DFT results

| Compound | Symmetry | System | Functional | Remark | ¹⁷O Fermi contact term [MHz] | ¹⁷O anisotropic hfi parameter (A∥ − a)/2 [MHz] | ¹⁷O quadrupole coupling constant [MHz] | Atomic spin population (Voronoi partitioning) [electrons] |
|---|---|---|---|---|---|---|---|---|
| o-hafnium(IV) oxide | Pca21 | titanium–hydrogen complex (Ti_Hf–H_i), charge -2, spin 1/2, about C1 symmetry, nucleus: O with 2 Hf at 2.02 to 2.12 Å and 1 Ti at 2.12 Å, 2.12 Å from the atom with the most spin | DD-PBE0 on HSE06 geometries | the electron may be partly the host's own | 2.23 | -2.04 | 1.76 | 0.015 |